Formula, Space group, Case, Method, Remark, Result
HfSiO4, I41/amd, "Si on Hf's site next to Ti on Hf's site, charge +1, spin 1/2, about C1 symmetry", HSE06, -, net spin magnetization summed over all Hf sites -0.01 electrons; net spin magnetization summed over all O sites 1.03 electrons; net spin magnetization summed over all Si sites -0.02 electrons; net spin magnetization summed over all Ti sites 0.00 electrons
ordered Hf₀.₅Zr₀.₅O₂, Pc, "nitrogen at the oxygen position paired with yttrium at the zirconium position, polar orthorhombic, layer-by-layer Hf/Zr ordering on (001), defect charge +3, total spin 1/2, O site (nearest neighbors: 1 Hf + 2 Zr, avg. 2.11 Å), defect point group ≈ C1", r²SCAN on HSE06 geometries, -, net spin magnetization summed over all Hf sites 0.01 electrons; net spin magnetization summed over all N sites 0.53 electrons; net spin magnetization summed over all O sites 0.43 electrons; net spin magnetization summed over all Y sites 0.02 electrons; net spin magnetization summed over all Zr sites 0.01 electrons
HfO2, Pca21, "La on Hf's site next to Ta on Hf's site, charge +1, spin 1/2, about C1 symmetry", DD-PBE0 on HSE06 geometries, "a lower, rearranged state exists; the electron may be partly the host's own", net spin magnetization summed over all Hf sites -0.02 electrons; net spin magnetization summed over all La sites 0.03 electrons; net spin magnetization summed over all O sites 0.99 electrons; net spin magnetization summed over all Ta sites 0.00 electrons